r²SCAN gives the (0001) surface of Rh in R-3m (6.5 Å film) an E<sub>vac</sub> − E<sub>F</sub> of 5.1 eV. When Rh (Fm-3m) is measured, the work function is 4.98 eV (thermionic).
r²SCAN gives a neutral vacant lanthanum site (VLa) (14-fold site) in orthorhombic La<sub>3</sub>Cu<sub>4</sub>P<sub>4</sub> in No. 71 (33-atom cell, from the pure elements) a ΔE<sub>f</sub> of 3.1 eV.